Calculated properties

rhombohedral SrSn3S4 (R-3m, rhombohedral); BSE on r2SCAN; linear dichroism in S K-edge XAS: 0.09 Mb; E_CBM − E_peak for the first S K-edge XANES peak (BSE): -1.6 eV
NaSr3NbO6 (R-3c); r2SCAN+rVV10; elastic shear modulus: 59 GPa; modulus of elasticity: 149 GPa
tetragonal ThZnGe2 (I4/mmm, tetragonal); r2SCAN+rVV10; energy width of the hyperbolic regime: 0.00 eV; chroma in the L*a*b* color space: 6; CIELAB L*: 77; redness (a*): -1; CIE b*: -5; minimum principal-axis plasma energy ħω_p,min: 1.53 eV
cubic LiTCB (P-43m, cubic); r²SCAN; high-frequency dielectric constant: 2.14; frequency of the softest optical mode at the Brillouin-zone center: 69 cm⁻¹; highest zone-centre phonon wavenumber with the longitudinal-optical (LO) correction: 2334 cm⁻¹
monoclinic ScAl3N4 (Cm, monoclinic); PBEsol, with HSE06's band energies; momentum relaxation time τ_m of electrons: 110 fs; mobility of electrons along the most favourable axis, calculated with full matrix elements: 780 cm² V⁻¹ s⁻¹; magnitude of the Seebeck coefficient at an electron concentration of 10¹⁸ cm⁻³ in that model: 310 μV/K; electron density-of-states effective mass (HSE06): 0.32 m₀; electron weighted mobility μ_w (mobility × DOS mass^(3/2)): 110 cm² V⁻¹ s⁻¹
rhombohedral aluminium monosulfide (R3m, rhombohedral); rev-vdW-DF2; magnetization M: 0.00 μ_B/atom
trigonal Ti8In4BN3 (P-3m1, trigonal); r²SCAN; bulk modulus B_0: 137 GPa
trigonal SrCa2P2 (P-3m1, trigonal); r²SCAN; max. principal κ_L (300 K, BTE, r2SCAN): 4.50 W m⁻¹ K⁻¹
cubic NiCr2Te4 (Fd-3m, cubic); r2SCAN, for the best-conducting or the mean polarisation (remark: above a zero of ε1 at 1.12 eV that is too damped to count); ħω_p of the lowest plasmon (most conductive polarisation or polarisation average): 17.25 eV
rhombohedral HgGaSbTe (R3m, rhombohedral); Boltzmann equation in r2SCAN+rVV10; ratio of coherence conductivity κ_c to total lattice thermal conductivity κ_L at room temperature (BTE with the r2SCAN functional): 4.00 %; mean ratio of phonon line width to phonon frequency at room temperature (DFT-BTE, r2SCAN): 4.50 %
monoclinic calcium monoaluminate (P21/m, monoclinic); r2SCAN, of the electrons alone, at long wavelengths; linear birefringence: 0.020; index of refraction (n): 1.756 [experiment: CaAl2O4 (P21/c): size of the birefringence 0.02 (single crystal, at 589 nm), refractive index 1.643 (at 589 nm, single value)]
monoclinic BiHg2I2 (P21/c, monoclinic); r2SCAN+rVV10; elastic shear modulus: 6 GPa; modulus of elasticity: 16 GPa
orthorhombic CaCo2O4 (Pnma, orthorhombic); r2SCAN+rVV10; magnetization M: 0.00 μ_B/atom
orthorhombic TiSn2 (Fddd, orthorhombic); GGA-PBEsol; electrical resistivity at 300 K: 53.5 μΩ·cm
orthorhombic silicon monoselenide (Pnma, orthorhombic); strained cells' levels (r2SCAN, without spin-orbit coupling); electron deformation potential: 3.0 eV
monoclinic SiSb (C2/m, monoclinic); r2SCAN+D4; r2SCAN-BTE κ_l ∥ a at room temperature: 3.95 W m⁻¹ K⁻¹; b-axis κ_l at room temperature obtained by solving the BTE with the r²SCAN functional: 25.02 W m⁻¹ K⁻¹; c-axis κ_lat at room temperature from first-principles Boltzmann transport (r²SCAN): 5.79 W m⁻¹ K⁻¹; four-phonon scattering rate of heat-carrying phonons normalized to their total rate at room temperature (Boltzmann equation, r2SCAN functional): 7.0 %; mean free path above which phonons carry half of the heat at room temperature (Boltzmann transport, r²SCAN): 98.0 nm; average LTC at room temperature excluding isotope scattering, from r2SCAN Boltzmann transport calculations: 12.58 W m⁻¹ K⁻¹